First-principles data

At the r²SCAN level, the Sc-Zr-Zn compound Sc5ZrZn4 [P4/mmm, #123] shows a mean atomic volume of 19.6 Å³/atom. According to r2SCAN+rVV10, the cobalt iron selenide CoFeSe2 [P-4m2, #115] has a mean atomic volume of 20.2 Å³/atom. At the r2SCAN+U+rVV10 level, Cs3MoBr6 [P21/c] shows a mean atomic volume of 39.7 Å³/atom. According to r2SCAN+U+rVV10, Fr2WI6 [Fm-3m] has a mean atomic volume of 42.8 Å³/atom. At the r²SCAN level, the Sc-Mn-Cu-In compound ScMnCu4In2 [P4/mmm, #123] shows a mean atomic volume of 15.5 Å³/atom. At the r²SCAN level, MoNi4Cu2 [Cmmm] shows a mean atomic volume of 11.5 Å³/atom. According to r2SCAN+rVV10, Ba7PSe5 [Cmcm, #63] has a mean atomic volume of 36.8 Å³/atom. According to r²SCAN, HgPtAsO6 [P-31c] has a mean atomic volume of 12.1 Å³/atom. According to r²SCAN, the Sc-Ir-Zn compound Sc3IrZn2 [Cmmm, #65] has a mean atomic volume of 17.7 Å³/atom. According to r2SCAN+rVV10, Ca2IClF2 [P4mm, #99] has a mean atomic volume of 20.3 Å³/atom. According to r²SCAN, the Y-Rh-Ga compound Y3RhGa3 [C2/m, #12] has a mean atomic volume of 21.9 Å³/atom. According to r2SCAN+U, YCu3Ni4O12 [Im-3] has a mean atomic volume of 9.3 Å³/atom.